Calculated properties

HgMg3Te2Se2 (Cmm2); DFT (r2SCAN); static ε_r 10.6
KLi2PO3S (Cm); DFT (PBEsol); static ε_r 8.5
Cs2SiS3 (C2/m); r²SCAN+D4; static ε_r 6.9
Zn₂PN₃ (Cmc2₁, orthorhombic), +2% biaxial strain in the (010) plane; DFT (PBEsol); static ε_r 11.4
AlAgSO₅ (C2/c, monoclinic); DFT (PBEsol); static ε_r 26.5
Ga₃AlGeO₈ (Cm, monoclinic); DFT (PBEsol); static ε_r 10.2
MgBa₃O₄ (R-3c, rhombohedral); DFT (r2SCAN); static ε_r 28.8
K₂SrSiS₃Se (P1, triclinic); DFT (r2SCAN); static ε_r 8.7
ZnMgTe₂ (Pmc2₁, orthorhombic), -2.4% biaxial strain in the (100) plane; DFT (PBEsol); static ε_r 9.4
ZnCdMgO₃ (P-3m1, trigonal); DFT (r2SCAN); static ε_r 17.4
Mg4Se3Te (R3m); DFT (PBEsol); static ε_r 7.6
Sr2GeO4 (I4/mmm), +2% biaxial strain in the (001) plane; DFT (PBEsol); static ε_r 22.7
zirconium molybdate (Pmn2₁, orthorhombic), -1.6% biaxial strain in the (001) plane; DFT (r2SCAN); static ε_r 11.8
Zn₂MgSeTe₂ (Imm2, orthorhombic); DFT (PBEsol) (remark: doubtful); static ε_r 10.1
AlZnBS₄ (I-4, tetragonal); DFT (r2SCAN); static ε_r 7.7
BGaAl₃As₅ (Imm2, orthorhombic); DFT (r2SCAN) (remark: doubtful); static ε_r 11.4
In₃Sc₄N₇ (R3m, rhombohedral), -4.5% uniaxial strain along [0001]; DFT (PBEsol); static ε_r 40.3
Na₂SiSeO₆ (R3, rhombohedral), +2.25% biaxial strain in the (11-20) plane; DFT (r2SCAN); static ε_r 8.0
CaSbO₂Cl (P2₁/m, monoclinic); DFT (r2SCAN); static ε_r 12.4
Ca2TeF2 (Fmmm); r²SCAN+D3(BJ); static ε_r 13.1
InMoO4F (C2/m), -3% uniaxial strain along [001]; DFT (PBEsol); static ε_r 6.2
GaAlZn₃CdAg₂S₈ (P1, triclinic); DFT (PBEsol); static ε_r 9.1
Sr₂PAt (R-3m, rhombohedral); DFT (PBEsol); static ε_r 12.0
K2TlAsI6 (R3); DFT (PBEsol) (remark: doubtful); static ε_r 20.4
TaHfLuO₆ (P4₂nm, tetragonal); r²SCAN+D3(BJ)-ATM; static ε_r 27.4
PtK₂Se₂ (Immm, orthorhombic); DFT (PBEsol); static ε_r 10.1
SrSb₂SnO₆ (R3, rhombohedral), +4.5% uniaxial strain along [0001]; DFT (PBEsol); static ε_r 8.4
MgZnO2 (Pmc21); DFT (PBEsol); static ε_r 7.6
HfZnN₂ (I-42d, tetragonal), +2.4% biaxial strain in the (001) plane, other dimensions held; DFT (PBEsol); static ε_r 12.8
InTlSr₂Br₆ (R3, rhombohedral); DFT (PBEsol); static ε_r 10.1
B₆Sb₅P (P31m, trigonal); DFT (r2SCAN) (remark: doubtful); static ε_r 11.1
Hf₃SrBaS₈ (Cm, monoclinic); DFT (PBEsol); static ε_r 19.6